Computed values

| crystal | system | method | remark | change in E_ads with respect to the pristine surface (positive = less strongly bound) [eV] |
|---|---|---|---|---|
| Si2H6 adsorbed on Si-terminated tetragonal MoSi2(112) precovered with 3.6 (Cp) per nm² | 1.65 nm² surface supercell | optB88-vdW//rev-vdW-DF2 | the same calculation in rev-vdW-DF2 missed its lab check on clean surfaces; the search may have missed a lower arrangement of the layer; the clean surface's cell may differ in width | 0.02 |
| MoH2(EtCp)2 adsorbed on Mo(110) precovered with 9.1 H per nm² | 1.75 nm² surface supercell | rev-vdW-DF2 | this method missed its lab check on clean surfaces; an adsorbate's ring lies on the surface, and has nearly left its metal; it may split as it lands | 0.38 |
| Ru(CH2CHCH2)2(cod) adsorbed on Ru(0001) precovered with 7.5 NH per nm² | 1.59 nm² cell, cod: 1,5-cyclooctadiene | optB88-vdW//rev-vdW-DF2 | the same calculation in rev-vdW-DF2 missed its lab check on clean surfaces; it may split as it lands; the layer has a lower arrangement that the search missed; it binds differently on the clean surface | 0.39 |
| MoBr4 adsorbed on the Si-terminated (110) face of Mo3Si after preadsorption of 7.4 CH3 species per nm² | 1.35 nm² surface supercell | optB88-vdW//rev-vdW-DF2 | the same calculation in rev-vdW-DF2 missed its lab check on clean surfaces; it may split as it lands; the layer has a lower arrangement that the search missed; it binds differently on the clean surface | 2.91 |
| SiH4 adsorbed on the Co/Si-terminated (100) surface of CoSi at an acetylacetonate precoverage of 2.6 nm⁻² | 1.56 nm² cell, acac: acetylacetonate | RPBE//rev-vdW-DF2 | the same calculation in rev-vdW-DF2 missed its lab check on clean surfaces; it may split as it lands; the clean surface's cell may differ in width | 0.24 |
| BH2 adsorbed on Ir(211) precovered with 12.8 F per nm² | 1.09 nm² cell | rev-vdW-DF2 | this method missed its lab check on clean surfaces; a bond is so stretched that an adsorbate may be little more than its pieces; the layer rearranges into a higher form than its reference, and a lower one may exist; an adsorbed state may be short-lived | 0.59 |
| SiHCl2 on Si-terminated tetragonal WSi2(112) in the presence of preadsorbed oxygen (12.9 × 10¹⁴ atoms/cm²) | 1.24 nm² surface supercell | rev-vdW-DF2 | this method missed its lab check on clean surfaces; the surface itself rearranges; an adsorbed state may be short-lived; may include a further rebuilding of the surface | 0.66 |
| RhCl(CO)2 adsorbed on Si-terminated MnP-type RhSi(011) (axes b < a < c) precovered with 3.8 N(CH3)2 per nm² | 1.58 nm² surface supercell | RPBE//rev-vdW-DF2 | the same calculation in rev-vdW-DF2 missed its lab check on clean surfaces; it may split as it lands | 1.14 |
| CH3OH/Rh(111) with 1.9 EtCp nm⁻² preadsorbed | 1.57 nm² surface supercell | r2SCAN+rVV10//rev-vdW-DF2 | the same calculation in rev-vdW-DF2 missed its lab check on clean surfaces; the slab's lower magnetic state isn't used; the clean surface's cell may differ in width; it binds differently on the clean surface | 0.15 |
| SiI3 on the Ni-terminated (100) surface of δ-Ni2Si (axes b < a < c) bearing 13.4 Si atoms per nm² | 1.05 nm² surface supercell | r2SCAN+rVV10//rev-vdW-DF2 | the same calculation in rev-vdW-DF2 missed its lab check on clean surfaces; the surface itself rearranges; an adsorbed state may be short-lived | 1.27 |
| Ni(CH2CHCH2)2 on Ni/Si-terminated NiSi(111) with 5.2 preadsorbed Cl atoms/nm² | 1.16 nm² surface supercell | RPBE//rev-vdW-DF2 | the same calculation in rev-vdW-DF2 missed its lab check on clean surfaces; the layer rearranges into a higher form than its reference, and a lower one may exist; the search may have missed a lower arrangement of the layer; it binds differently on the clean surface | 2.40 |
| hydrogen adatom on Si-terminated CoSi2(111) bearing 6.1 preadsorbed hydrogen atoms per square nanometre | 1.49 nm² surface supercell | rev-vdW-DF2 | this method missed its lab check on clean surfaces; the clean surface's cell may differ in width | 0.09 |
| TiBr4 adsorbed on the Al-terminated (110) face of Al3Ti after preadsorption of 7.1 CH3 species per nm² | 1.4 nm² surface supercell | RPBE//rev-vdW-DF2 | the same calculation in rev-vdW-DF2 missed its lab check on clean surfaces; an adsorbed state may be short-lived; the program warned about an electronic state; the layer has a lower arrangement that the search missed; the search may have missed a lower arrangement of the layer; the layer is metastable; it binds differently on the clean surface | 1.22 |
| Al(CH3)3 adsorbed on the mixed aluminum/cobalt-terminated (110) face of CoAl already covered with 3.3 CH2CHCH2 species per square nanometer | 0.91 nm² surface supercell | r2SCAN+rVV10//rev-vdW-DF2 | the same calculation in rev-vdW-DF2 missed its lab check on clean surfaces; an adsorbed state may be short-lived; it may split as it lands; the slab's lower magnetic state isn't used | 0.44 |